CaCu2Si (Cmcm) | r2SCAN | Drude plasma frequency 4.33 eV | square root of the mean-square Fermi velocity 5.53 ×10⁵ m/s | resistivity–mean free path product (ρλ) 15.7 ×10⁻¹⁶ Ω m² | ωp,min 3.13 eV | largest intraband plasma frequency 4.91 eV | product of resistivity and electron mean free path along the most favourable axis 12.6 ×10⁻¹⁶ Ω m²
LaCo₂SbN (Cmcm) | r2SCAN | Drude plasma frequency 2.45 eV | square root of the mean-square Fermi velocity 2.62 ×10⁵ m/s | resistivity–mean free path product (ρλ) 24.4 ×10⁻¹⁶ Ω m² | ωp,min 2.07 eV | largest intraband plasma frequency 2.84 eV | product of resistivity and electron mean free path along the most favourable axis 20.2 ×10⁻¹⁶ Ω m²
IrZn₄ (C2/c) | r2SCAN | Drude plasma frequency 3.85 eV | square root of the mean-square Fermi velocity 4.74 ×10⁵ m/s | resistivity–mean free path product (ρλ) 17.5 ×10⁻¹⁶ Ω m² | ωp,min 3.46 eV | largest intraband plasma frequency 4.18 eV | product of resistivity and electron mean free path along the most favourable axis 15.4 ×10⁻¹⁶ Ω m²
Cr₄Al₁₃Ge₄ (F4̄3m) | r2SCAN | Drude plasma frequency 1.59 eV | square root of the mean-square Fermi velocity 2.76 ×10⁵ m/s | resistivity–mean free path product (ρλ) 64.5 ×10⁻¹⁶ Ω m² | transport spin polarization 43 %
AuSn₂P (R3m) | r2SCAN | Drude plasma frequency 6.66 eV | square root of the mean-square Fermi velocity 11.0 ×10⁵ m/s | resistivity–mean free path product (ρλ) 12.7 ×10⁻¹⁶ Ω m² | ωp,min 6.25 eV | largest intraband plasma frequency 7.41 eV | product of resistivity and electron mean free path along the most favourable axis 10.6 ×10⁻¹⁶ Ω m²
Zr3NbCu2 (P4/mmm) | r2SCAN | Drude plasma frequency 3.89 eV | square root of the mean-square Fermi velocity 3.24 ×10⁵ m/s | resistivity–mean free path product (ρλ) 11.5 ×10⁻¹⁶ Ω m² | ωp,min 2.24 eV | largest intraband plasma frequency 4.49 eV | product of resistivity and electron mean free path along the most favourable axis 8.56 ×10⁻¹⁶ Ω m²
Nb₂Ge (I4/mmm) | r2SCAN | Drude plasma frequency 4.31 eV | square root of the mean-square Fermi velocity 5.00 ×10⁵ m/s | resistivity–mean free path product (ρλ) 14.3 ×10⁻¹⁶ Ω m² | ωp,min 3.42 eV | largest intraband plasma frequency 4.68 eV | product of resistivity and electron mean free path along the most favourable axis 12.7 ×10⁻¹⁶ Ω m²
La4Te3 (C2/m) | r2SCAN+rVV10 | Drude plasma frequency 2.39 eV | square root of the mean-square Fermi velocity 3.47 ×10⁵ m/s | resistivity–mean free path product (ρλ) 33.1 ×10⁻¹⁶ Ω m² | ωp,min 2.09 eV | largest intraband plasma frequency 2.55 eV | product of resistivity and electron mean free path along the most favourable axis 29.3 ×10⁻¹⁶ Ω m²
Rh₅Zn₄Al (P4/mmm) | r2SCAN | Drude plasma frequency 6.29 eV | square root of the mean-square Fermi velocity 7.33 ×10⁵ m/s | resistivity–mean free path product (ρλ) 9.34 ×10⁻¹⁶ Ω m² | ωp,min 5.31 eV | largest intraband plasma frequency 6.72 eV | product of resistivity and electron mean free path along the most favourable axis 8.12 ×10⁻¹⁶ Ω m²
Sr₃Au₂In₃ (Cmcm) | r2SCAN | Drude plasma frequency 2.98 eV | square root of the mean-square Fermi velocity 3.73 ×10⁵ m/s | resistivity–mean free path product (ρλ) 23.8 ×10⁻¹⁶ Ω m² | ωp,min 2.15 eV | largest intraband plasma frequency 3.61 eV | product of resistivity and electron mean free path along the most favourable axis 17.6 ×10⁻¹⁶ Ω m²
Y₆PSe₃S₂ (C2/m) | r2SCAN | Drude plasma frequency 3.74 eV | square root of the mean-square Fermi velocity 5.69 ×10⁵ m/s | resistivity–mean free path product (ρλ) 21.3 ×10⁻¹⁶ Ω m² | ωp,min 2.86 eV | largest intraband plasma frequency 4.12 eV | product of resistivity and electron mean free path along the most favourable axis 17.8 ×10⁻¹⁶ Ω m²
PtTe₂Se₂ (C2/m) | r2SCAN+rVV10 | Drude plasma frequency 2.17 eV | square root of the mean-square Fermi velocity 4.72 ×10⁵ m/s | resistivity–mean free path product (ρλ) 52.7 ×10⁻¹⁶ Ω m² | ωp,min 1.53 eV | largest intraband plasma frequency 2.44 eV | product of resistivity and electron mean free path along the most favourable axis 42.2 ×10⁻¹⁶ Ω m²